* FeCoNi (Imm2), +1% uniaxial strain along [100]: PBEsol DOS within ~0.2 eV of E$_F$ 1.151 states/eV per atom, ⟨v$_F$⟩ 2.410 10⁵ m/s, near-E$_F$ spin polarization -69.73 %, maximum site-projected spin moment 2.507 μ_B, E$_{strain}$ 0.682 meV/atom, longitudinal stress in uniaxial tension (+) or compression (−) 2.218 GPa
* AlBAs$_2$ (P3m1): LDA DOS within ~0.2 eV of E$_F$ 0.313 states/eV per atom
* Ba$_2$TiNbS$_6$ (P$\bar{3}$m1): LDA DOS within ~0.2 eV of E$_F$ 0.113 states/eV per atom
* B27 titanium monosilicide, -1.5% uniaxial strain along [010]: PBE DOS within ~0.2 eV of E$_F$ 0.328 states/eV per atom, E$_{strain}$ 2.294 meV/atom, longitudinal stress in uniaxial tension (+) or compression (−) -3.125 GPa
* VSnSe$_4$, ultrathin sheet: PW91 DOS within ~0.2 eV of E$_F$ 0.530 states/eV per atom, near-E$_F$ spin polarization 66.96 %, maximum site-projected spin moment 1.273 μ_B
* Zr$_2$PtNi (Amm2), +1.5% biaxial strain in the (001) plane, other dimensions held: PBE DOS within ~0.2 eV of E$_F$ 0.647 states/eV per atom, ⟨v$_F$⟩ 3.345 10⁵ m/s
* 1T-molybdenum disulphide: LDA DOS within ~0.2 eV of E$_F$ 0.406 states/eV per atom, energy relative to the R3m phase 275.2 meV/atom
* VFeS2F2 (Pmm2), at 8 GPa: rev-vdW-DF2 (remark: doubtful) DOS within ~0.2 eV of E$_F$ 0.470 states/eV per atom